Simulation summary

Compound & Space group & Case & Method & Remark & Result & measured \\
\hline
TlCdSbBr6 & P312 & neutral Br interstitial, 27-atom cell, from the pure elements & HSE & doubtful: it includes the strain energy of another functional's geometry & defect formation energy 1.1 eV & - \\
Cu2MoO5 & C2/m & neutral O vacancy (4-fold site), 32-atom cell & HSEsol & doubtful & theoretical widest gap near the Fermi level 0.732 eV & - \\
BaRhPdBi$_2$ & P$\bar{1}$, #2 & point defect Si$_\text{Bi}$ (5-fold site), 1 in 12 & HSE & - & density of states within about 0.4 eV of the Fermi level 0.471 states/eV per atom & - \\
HgZn$_4$S$_4$Se & Imm2, #44 & (100) surface plane, 7.8 Å film & PET-OMAD-S (machine-learned potential) & - & surface energy 0.4 J/m² & - \\
LaIr$_2$PdAl$_4$ & R$\bar{3}$m, #166 & - & r2SCAN-L & - & theoretical band gap 0.0 eV & - \\
SrRu2SiP & I4mm & (100) surface, 4.1 Å film & GGA-PBEsol & - & surface energy 1.9 J/m² & - \\
SrSnO3 & Imma & W substituting for Sn, 1 in 6 & r²SCAN & - & theoretical widest gap near the Fermi level 3.034 eV; theoretical gap between filled and empty levels 0.000 eV & undoped SrSnO3 (Pnma): band gap 4.0 eV (approximate value) \\
MnPdO4 & - & Cl substituting for O (next to 2 Mn and 1 Pd) in a sheet, 1 in 24 & HSEsol & not the ground state & theoretical widest gap near the Fermi level 1.730 eV; theoretical gap between filled and empty levels 1.091 eV; net spin moment of the cell 17 μB; largest spin moment on one atom 2.837 μB & - \\
RhPt$_2$Al$_3$ & P4/mmm, #123 & (110) surface plane, 6.2 Å film & PET-OMAD-S (machine-learned potential) & - & surface energy 1.5 J/m² & - \\
CsKNa$_2$Te$_2$ & P2$_1$/m, #11 & - & B1WC & - & theoretical band gap 2.8 eV & - \\
Sc$_6$As$_3$PS$_2$ & C2/m, #12 & point defect S$_\text{As}^{0}$ (site 1 of 2), 36-atom cell & GGA-PBEsol & - & density of states within about 0.4 eV of the Fermi level 0.322 states/eV per atom & - \\
TaW$_3$S$_7$Se & Pm, #6 & point defect v$_\text{S}^{0}$ (site 6 of 7), 24-atom cell & BEEF-vdW & - & density of states within about 0.4 eV of the Fermi level 0.320 states/eV per atom & - \\